Relaxed structures from a DFT study of randomly placed Re atoms on Ru sites in Ru (P63/mmc); 25.0 per 100 lattice sites

They can include metastable forms, forms that only their symmetry keeps from distorting, and reference structures, such as a clean host or a free molecule. Many lattices were held, and may come from another functional. Learned potentials proposed many of the starting structures, and made any amorphous part.

A periodic cell (48 Re and 144 Ru atoms), relaxed in PBEsol with the lattice free:
192
Lattice="5.4094 -9.3708 -8.5571 10.818 0.0005 8.556 -5.4099 -9.3709 8.5567" pbc="T T T"
Ru 5.393 -10.927 -5.338
Ru 4.056 -8.595 -5.324
Ru 6.768 -8.576 -5.344
Ru 2.705 -12.497 -3.196
Ru 5.411 -12.508 -3.207
Re 4.046 -10.151 -3.202
Re 6.77 -10.158 -3.215
Ru 9.468 -10.146 -3.2
Ru 2.696 -7.824 -3.203
Re 5.406 -7.813 -3.212
Ru 8.132 -7.798 -3.195
Re 4.043 -5.469 -3.206
Ru 2.704 -15.602 -1.066
Ru 1.364 -13.29 -1.064
Ru 4.06 -13.282 -1.08
Ru 6.763 -13.256 -1.064
Ru 2.709 -10.932 -1.065
Ru 5.405 -10.936 -1.073
Ru 8.117 -10.942 -1.076
Ru 10.8 -10.932 -1.069
Ru 1.354 -8.601 -1.078
Ru 4.073 -8.592 -1.08
Ru 6.751 -8.594 -1.065
Ru 9.469 -8.603 -1.066
Re 12.164 -8.575 -1.052
Ru 5.419 -6.254 -1.074
Ru 8.102 -6.243 -1.079
Ru 4.059 -3.903 -1.079
Re 2.715 -6.266 -1.04
Re 1.386 -3.91 -1.043
Re 6.749 -14.824 1.045
Ru -0.019 -17.184 1.075
Ru 2.718 -17.168 1.067
Ru 1.362 -14.836 1.06
Ru 4.04 -14.826 1.066
Ru 0.027 -12.482 1.062
Ru 2.709 -12.493 1.075
Ru 5.395 -12.509 1.07
Ru 8.118 -12.492 1.07
Ru 10.814 -12.489 1.076
Ru 1.352 -10.16 1.061
Ru 6.762 -10.16 1.071
Ru 4.047 -10.147 1.054
Ru 9.46 -10.15 1.07
Ru 12.161 -10.144 1.072
Ru 14.879 -10.136 1.083
Ru 0.011 -7.811 1.07
Ru 2.702 -7.832 1.086
Ru 5.397 -7.8 1.057
Re 8.126 -7.808 1.059
Ru 10.82 -7.81 1.066
Ru 13.532 -7.815 1.057
Ru 1.345 -5.465 1.088
Ru 4.07 -5.469 1.07
Ru 6.754 -5.472 1.069
Ru 9.467 -5.486 1.059
Ru 0.013 -3.125 1.068
Ru 2.701 -3.126 1.061
Ru 5.405 -3.128 1.073
Re 1.358 -0.774 1.106
Ru 4.057 -17.968 3.211
Ru 0.018 -15.621 3.211
Ru 2.69 -15.618 3.201
Ru 5.388 -15.618 3.187
Re 8.12 -15.612 3.193
Re -1.328 -13.279 3.177
Ru 1.355 -13.3 3.194
Ru 4.057 -13.288 3.204
Re 6.781 -13.262 3.21
Ru 9.468 -13.268 3.214
Ru 12.171 -13.275 3.227
Ru 0.004 -10.931 3.219
Ru 2.698 -10.928 3.211
Re 5.387 -10.933 3.156
Ru 8.128 -10.93 3.193
Ru 10.819 -10.929 3.201
Ru 13.526 -10.921 3.212
Re -1.341 -8.591 3.213
Ru 1.347 -8.597 3.215
Ru 4.06 -8.597 3.185
Re 6.744 -8.58 3.201
Ru 9.473 -8.6 3.206
Ru 12.176 -8.596 3.2
Ru 2.699 -6.253 3.214
Ru 5.417 -6.252 3.199
Ru 10.816 -6.262 3.197
Ru -0.003 -6.242 3.238
Ru 8.102 -6.238 3.202
Ru 13.524 -6.25 3.225
Re -1.357 -3.902 3.231
Ru 1.36 -3.904 3.221
Ru 4.042 -3.895 3.209
Ru 6.734 -3.92 3.2
Re 9.453 -3.93 3.181
Ru 2.707 -1.578 3.223
Re 5.39 -1.575 3.201
Ru 5.41 -17.177 5.339
Ru 8.113 -17.185 5.34
Ru 1.363 -14.845 5.344
Ru 4.048 -14.847 5.34
Ru 6.759 -14.838 5.343
Ru 12.167 -14.83 5.347
Ru 0.013 -12.484 5.345
Re 2.706 -12.497 5.33
Ru 5.406 -12.5 5.346
Ru 8.122 -12.493 5.342
Ru -1.339 -10.154 5.341
Ru 1.342 -10.157 5.331
Ru 4.054 -10.152 5.33
Re 6.759 -10.166 5.347
Ru 9.469 -10.152 5.348
Ru 12.167 -10.145 5.348
Ru -2.699 -7.799 5.347
Re 2.704 -7.837 5.343
Ru 5.389 -7.8 5.333
Ru 8.125 -7.818 5.322
Ru -1.355 -5.462 5.344
Ru 12.165 -5.485 5.343
Re 4.081 -5.447 5.328
Ru 2.697 -3.134 5.349
Ru 5.404 -3.113 5.345
Re 8.092 -3.118 5.325
Re 10.821 -3.104 5.335
Re 9.482 -14.829 5.355
Re -2.691 -12.467 5.359
Ru 10.828 -12.493 5.354
Ru 0.001 -7.798 5.357
Ru 10.822 -7.814 5.351
Re 1.327 -5.456 5.355
Ru 6.754 -5.465 5.353
Ru 9.47 -5.483 5.356
Ru 6.743 -0.774 5.357
Ru 9.476 -17.952 7.503
Ru 5.396 -15.622 7.477
Ru 8.116 -15.61 7.478
Ru 10.838 -15.609 7.494
Ru 1.34 -13.297 7.471
Re 4.055 -13.3 7.495
Re 6.761 -13.294 7.466
Re 9.497 -13.273 7.507
Ru -2.693 -10.928 7.512
Ru 0.002 -10.94 7.495
Re 2.703 -10.919 7.494
Ru 5.39 -10.935 7.488
Re 8.122 -10.912 7.491
Ru 10.834 -10.931 7.478
Re -4.059 -8.564 7.492
Ru -1.343 -8.591 7.467
Ru 1.34 -8.591 7.474
Ru 4.052 -8.588 7.476
Re 6.731 -8.579 7.483
Re 9.49 -8.595 7.498
Ru 10.819 -6.257 7.487
Ru -0.019 -6.241 7.491
Ru 2.706 -6.244 7.484
Ru 5.405 -6.244 7.494
Re 8.09 -6.223 7.462
Ru 4.042 -3.898 7.485
Ru 6.736 -3.91 7.498
Re 9.449 -3.908 7.515
Re 8.109 -1.55 7.502
Re 10.818 -1.541 7.494
Re 6.753 -14.856 9.61
Ru 9.466 -14.839 9.622
Ru 2.694 -12.502 9.611
Ru 5.414 -12.492 9.632
Ru 8.123 -12.493 9.639
Ru -1.341 -10.154 9.626
Ru 1.334 -10.16 9.628
Ru 6.757 -10.159 9.606
Ru 9.483 -10.158 9.626
Ru 4.054 -10.15 9.622
Re -0.011 -7.812 9.642
Re 2.708 -7.83 9.606
Ru 5.407 -7.805 9.636
Ru 8.116 -7.822 9.637
Re 9.472 -5.479 9.647
Ru 4.071 -5.448 9.631
Re 6.754 -5.444 9.647
Ru 8.104 -3.118 9.633
Re 2.705 -10.925 11.746
Re 6.779 -13.307 11.756
Re 5.412 -10.906 11.774
Ru 8.119 -10.915 11.755
Ru 1.345 -8.574 11.774
Ru 4.063 -8.573 11.758
Ru 6.748 -8.584 11.775
Ru 5.422 -6.242 11.771
Ru 8.107 -6.228 11.771
Ru 4.047 -10.137 13.913
Ru 6.774 -10.142 13.912
Ru 5.404 -7.795 13.921

A periodic cell (48 Re and 144 Ru atoms), relaxed in PBEsol with the lattice free:
192
Lattice="-8.1167 9.3698 -4.276 -2.7017 4.6815 12.8131 10.8345 9.3804 -0.0004" pbc="T T T"
Ru -6.763 8.593 -3.204
Re -5.418 10.949 -3.192
Re -2.697 10.937 -3.209
Ru -4.058 13.297 -3.184
Re -1.322 13.267 -3.24
Re 0.026 15.613 -3.18
Ru 2.705 15.625 -3.217
Re 1.375 17.975 -3.191
Ru -4.069 5.453 -1.072
Re -1.336 5.473 -1.051
Ru 1.362 5.472 -1.079
Re -5.397 7.81 -1.066
Ru -2.69 7.829 -1.075
Ru 0.017 7.812 -1.061
Ru 2.706 7.822 -1.081
Ru -4.061 10.148 -1.081
Ru -1.324 10.16 -1.06
Ru 1.362 10.164 -1.071
Ru 4.06 10.158 -1.056
Ru 6.769 10.153 -1.072
Ru -5.405 12.508 -1.063
Ru 0.027 12.497 -1.07
Ru 2.705 12.495 -1.084
Ru 5.426 12.504 -1.07
Ru 8.115 12.498 -1.082
Re -1.358 14.843 -1.058
Ru 1.38 14.818 -1.056
Ru 4.056 14.842 -1.057
Ru 0.012 17.199 -1.078
Ru 2.716 17.177 -1.059
Re -6.758 10.156 -1.045
Re -2.709 12.495 -1.04
Re -2.723 6.255 1.044
Ru 6.759 8.606 1.038
Ru 2.694 10.939 1.046
Ru -0.007 1.571 1.081
Ru -1.354 3.888 1.058
Ru 1.354 3.91 1.064
Ru 2.714 6.243 1.066
Ru 0.012 6.263 1.088
Ru 5.392 6.257 1.063
Re -6.767 8.591 1.093
Ru -4.053 8.603 1.099
Ru -1.349 8.594 1.069
Ru 1.357 8.61 1.052
Re 4.061 8.592 1.063
Ru -5.396 10.939 1.058
Ru -2.71 10.922 1.053
Ru 0.022 10.949 1.076
Ru 5.42 10.937 1.066
Ru 8.113 10.945 1.083
Ru -8.114 10.953 1.074
Ru -6.762 13.268 1.052
Ru -4.057 13.283 1.083
Ru -1.331 13.263 1.061
Ru 1.35 13.269 1.083
Ru 4.063 13.282 1.059
Ru 6.785 13.282 1.071
Ru -2.709 15.611 1.061
Re 0.017 15.621 1.08
Ru 2.713 15.625 1.07
Ru 5.421 15.621 1.056
Ru -1.351 17.949 1.071
Ru 1.369 17.963 1.064
Ru 0.007 3.131 3.21
Re -4.06 5.446 3.227
Re -1.345 5.461 3.201
Ru 1.362 5.458 3.206
Ru 4.063 5.472 3.199
Ru -5.398 7.817 3.197
Ru -2.71 7.819 3.207
Re 0.008 7.835 3.17
Ru 2.703 7.798 3.184
Ru 5.431 7.813 3.207
Re 6.779 10.145 3.204
Ru -6.758 10.165 3.205
Ru -4.06 10.156 3.206
Ru -1.344 10.163 3.2
Ru 1.351 10.154 3.199
Re 4.05 10.156 3.169
Ru 9.479 10.151 3.196
Ru -8.095 12.496 3.207
Ru -5.407 12.49 3.193
Ru -2.702 12.494 3.185
Ru 0.013 12.496 3.208
Ru 2.707 12.506 3.187
Ru 5.416 12.527 3.192
Ru 8.131 12.514 3.211
Ru -4.046 14.832 3.199
Ru -1.345 14.839 3.187
Ru 1.363 14.838 3.199
Re 4.056 14.838 3.197
Re -2.697 17.162 3.217
Ru 0.03 17.181 3.214
Ru 2.709 17.185 3.206
Ru 1.377 19.509 3.204
Ru -1.333 3.902 5.346
Ru -2.708 6.234 5.32
Ru 2.713 6.236 5.34
Ru 0.012 6.252 5.329
Re -4.065 8.598 5.35
Re -1.337 8.594 5.34
Ru 1.347 8.604 5.323
Re 4.068 8.575 5.324
Ru -8.121 10.931 5.339
Ru -5.404 10.926 5.335
Ru -2.707 10.922 5.305
Ru 0.013 10.936 5.337
Ru 2.691 10.939 5.326
Re 5.411 10.949 5.333
Re -9.446 13.278 5.323
Ru -6.752 13.272 5.309
Re -4.037 13.26 5.334
Ru -1.343 13.29 5.324
Ru 1.366 13.287 5.343
Re 4.044 13.284 5.35
Ru 6.773 13.281 5.343
Re -5.406 15.608 5.318
Ru -2.685 15.609 5.335
Ru 0.014 15.608 5.324
Ru 2.705 15.625 5.339
Ru 5.429 15.617 5.345
Re -4.034 17.969 5.327
Ru -1.328 17.963 5.341
Ru 4.071 17.961 5.306
Re 0.015 20.297 5.32
Re 8.151 10.952 5.353
Ru 1.374 17.962 5.356
Re -6.761 10.133 7.439
Ru -1.345 5.464 7.453
Ru 1.353 5.457 7.484
Ru -5.414 7.801 7.459
Ru -2.706 7.805 7.485
Ru 0.016 7.801 7.459
Ru 2.707 7.803 7.475
Re 1.372 10.141 7.477
Ru -4.05 10.153 7.479
Re -1.362 10.153 7.461
Ru 4.063 10.157 7.461
Re 6.771 10.174 7.455
Ru -8.102 12.502 7.469
Ru -5.4 12.499 7.455
Ru -2.691 12.485 7.466
Re 0.017 12.535 7.47
Ru 2.705 12.485 7.483
Ru 5.43 12.513 7.494
Ru 8.132 12.518 7.484
Re -6.771 14.835 7.45
Ru -4.045 14.838 7.466
Ru -1.343 14.843 7.477
Ru 1.367 14.843 7.473
Ru 6.774 14.831 7.468
Ru 4.069 14.852 7.473
Ru -5.408 17.185 7.479
Ru -2.688 17.172 7.456
Re 0.021 17.169 7.468
Ru 2.727 17.178 7.478
Ru -1.335 19.534 7.456
Ru 1.354 19.519 7.479
Ru 0.025 21.856 7.464
Ru -2.712 6.219 9.594
Ru -0.008 6.244 9.612
Re -4.069 8.572 9.591
Re -1.333 8.598 9.602
Ru 1.357 8.604 9.609
Re -8.122 10.942 9.6
Re -5.412 10.928 9.627
Ru -2.688 10.936 9.619
Ru 0.023 10.939 9.602
Ru 2.705 10.925 9.606
Ru 5.424 10.94 9.61
Ru -6.76 13.275 9.618
Re -4.027 13.267 9.604
Ru -1.335 13.286 9.607
Ru 1.373 13.299 9.622
Ru 4.051 13.271 9.584
Ru 6.775 13.286 9.625
Ru -2.68 15.622 9.618
Ru 0.02 15.6 9.6
Ru 2.707 15.613 9.614
Ru 5.424 15.614 9.609
Re 1.377 17.943 9.632
Ru -1.339 17.966 9.608
Ru 4.077 17.951 9.607
Ru -1.347 5.455 11.748
Ru 0.024 7.818 11.749
Ru 1.369 10.151 11.735
Ru 2.712 12.491 11.738
Re 5.412 12.502 11.719
Re 6.751 14.855 11.721
Re -2.681 7.809 11.758
Ru 4.065 10.169 11.766

A periodic cell (48 Re and 144 Ru atoms), relaxed in PBEsol with the lattice free:
192
Lattice="1.3545 -2.3485 12.8263 -12.1845 -7.0337 0.0016 6.7681 -11.7198 -4.2708" pbc="T T T"
Ru -5.396 -17.197 -3.195
Re -2.722 -17.204 -3.174
Ru -1.358 -14.852 -3.2
Ru -4.07 -14.847 -3.205
Re 1.34 -14.844 -3.163
Ru 0.002 -12.511 -3.205
Ru 2.716 -12.51 -3.192
Ru 5.415 -12.506 -3.197
Ru 4.053 -10.165 -3.195
Ru -4.061 -17.991 -1.06
Ru -5.41 -15.625 -1.07
Ru -2.715 -15.626 -1.06
Ru -0.005 -15.639 -1.065
Re -6.783 -13.292 -1.081
Re -1.35 -13.285 -1.056
Ru 1.37 -13.277 -1.055
Ru 4.061 -13.271 -1.055
Ru 2.713 -10.958 -1.054
Ru -8.107 -10.919 -1.057
Ru -5.428 -10.926 -1.074
Ru -2.688 -10.943 -1.064
Ru -0.024 -10.935 -1.061
Re 5.415 -10.937 -1.067
Ru 1.366 -8.601 -1.058
Ru 4.065 -8.592 -1.063
Ru -2.702 -6.236 -1.068
Ru 0.001 -6.241 -1.065
Ru 1.353 -3.912 -1.065
Ru -4.055 -13.291 -1.045
Ru -6.772 -8.607 -1.044
Re -4.056 -8.591 -1.024
Ru -1.351 -8.607 -1.042
Ru 2.695 -6.257 -1.048
Re -4.07 -14.859 1.044
Ru -5.425 -17.19 1.067
Ru -2.71 -17.198 1.075
Ru -6.771 -14.859 1.085
Ru -1.35 -14.843 1.059
Ru 1.353 -14.843 1.062
Re -8.15 -12.49 1.074
Re -5.418 -12.484 1.06
Ru -2.695 -12.498 1.091
Ru 0.002 -12.502 1.061
Ru 2.701 -12.505 1.077
Ru 5.41 -12.507 1.058
Ru -9.476 -10.151 1.076
Ru -6.762 -10.158 1.083
Ru -4.052 -10.164 1.071
Ru -1.348 -10.156 1.104
Ru 1.348 -10.171 1.068
Ru 4.057 -10.164 1.075
Ru -10.84 -7.828 1.073
Ru -8.132 -7.828 1.08
Ru -5.425 -7.806 1.081
Ru -2.694 -7.799 1.067
Ru 0.007 -7.814 1.068
Ru 2.712 -7.824 1.073
Ru -6.759 -5.468 1.073
Ru -4.063 -5.495 1.098
Ru -1.36 -5.478 1.09
Ru 1.345 -5.477 1.076
Ru -2.701 -3.124 1.076
Ru 0.006 -3.121 1.087
Re -4.076 -17.974 3.187
Ru -1.348 -17.985 3.198
Ru -5.431 -15.625 3.214
Re -2.698 -15.624 3.195
Ru 0.013 -15.628 3.209
Ru 2.707 -15.625 3.186
Ru -6.785 -13.284 3.186
Re -4.068 -13.273 3.23
Ru -1.357 -13.295 3.209
Ru 1.357 -13.289 3.21
Re 4.066 -13.274 3.199
Ru 6.767 -13.299 3.211
Ru -8.113 -10.932 3.211
Ru -5.401 -10.919 3.211
Ru -2.698 -10.917 3.209
Ru -0.002 -10.929 3.197
Ru 2.707 -10.931 3.213
Ru 5.405 -10.945 3.197
Ru -9.485 -8.594 3.22
Re -6.77 -8.608 3.213
Ru -4.06 -8.596 3.201
Ru -1.341 -8.593 3.209
Re 1.361 -8.598 3.197
Ru 4.062 -8.599 3.197
Ru -8.104 -6.253 3.184
Ru -2.702 -6.252 3.221
Ru 0.006 -6.251 3.217
Ru 2.69 -6.253 3.213
Ru -5.427 -6.248 3.225
Re -4.074 -3.916 3.199
Re -1.336 -3.92 3.2
Ru 1.363 -3.914 3.21
Ru -0.006 -1.558 3.2
Ru -4.063 -19.542 5.347
Ru -5.426 -17.194 5.347
Re -0.009 -17.197 5.34
Ru -4.074 -14.858 5.334
Ru -1.358 -14.852 5.345
Re -6.776 -14.844 5.344
Re 1.359 -14.838 5.317
Re 4.054 -14.833 5.348
Ru -8.137 -12.501 5.343
Ru -5.43 -12.478 5.332
Re -2.696 -12.51 5.347
Ru -0.007 -12.494 5.316
Ru 2.705 -12.511 5.339
Ru 5.419 -12.507 5.326
Re -9.462 -10.152 5.323
Ru -6.761 -10.16 5.344
Ru 4.071 -10.158 5.336
Ru -4.064 -10.145 5.344
Re -1.344 -10.14 5.34
Ru 1.351 -10.148 5.334
Ru -10.84 -7.83 5.338
Ru -8.124 -7.818 5.336
Ru -5.423 -7.819 5.345
Ru -2.707 -7.813 5.315
Ru 0.005 -7.815 5.324
Ru 2.703 -7.816 5.342
Ru -6.766 -5.47 5.344
Ru -4.066 -5.474 5.327
Ru -1.36 -5.472 5.341
Re 1.344 -5.476 5.322
Ru -2.709 -3.118 5.337
Ru -0.005 -3.117 5.34
Re -2.73 -17.188 5.372
Ru -4.053 -17.98 7.487
Ru -1.358 -17.983 7.514
Re -5.434 -15.631 7.522
Ru -2.707 -15.637 7.487
Ru 0.006 -15.638 7.51
Ru 2.72 -15.625 7.486
Ru -6.766 -13.278 7.474
Re -4.09 -13.279 7.469
Re -1.343 -13.308 7.483
Re 1.344 -13.298 7.491
Ru 4.07 -13.298 7.476
Ru 6.776 -13.292 7.515
Re 5.413 -10.96 7.468
Ru -8.122 -10.94 7.487
Ru -5.409 -10.933 7.483
Ru -2.709 -10.924 7.491
Ru -0.004 -10.934 7.474
Re 2.706 -10.934 7.471
Re -9.462 -8.609 7.503
Ru -6.777 -8.605 7.481
Ru -4.043 -8.597 7.467
Ru -1.354 -8.575 7.472
Ru 1.357 -8.592 7.468
Ru 4.056 -8.591 7.476
Ru -2.709 -6.264 7.491
Ru 0.015 -6.255 7.496
Ru 2.697 -6.251 7.48
Re -5.413 -6.249 7.462
Ru -1.343 -3.908 7.463
Ru 1.348 -3.909 7.474
Ru -5.413 -17.215 9.627
Ru -6.777 -14.851 9.625
Ru -4.058 -14.855 9.637
Ru -1.353 -14.868 9.638
Re -8.12 -12.509 9.639
Ru -5.408 -12.492 9.621
Re -2.701 -12.532 9.635
Ru -9.492 -10.165 9.615
Ru -6.764 -10.17 9.624
Re -4.093 -10.167 9.624
Re 1.352 -10.156 9.64
Re 4.092 -10.162 9.641
Re -1.337 -10.138 9.605
Ru -8.127 -7.823 9.64
Re -5.425 -7.827 9.611
Ru -2.708 -7.822 9.616
Ru 0.001 -7.816 9.63
Re 2.699 -7.817 9.634
Ru -4.055 -5.468 9.629
Re -1.354 -5.494 9.598
Ru 1.35 -5.463 9.616
Re 0.014 -3.116 9.633
Ru -0.008 -12.502 9.658
Re 2.712 -12.543 9.659
Ru -5.418 -6.256 11.739
Ru -8.135 -10.941 11.764
Ru -9.47 -8.617 11.76
Re -6.764 -8.609 11.758
Ru -4.06 -8.596 11.762
Re -2.715 -6.277 11.77
Re 0.022 -6.266 11.774
Ru -1.35 -3.896 11.753
Ru 1.354 -3.908 11.759
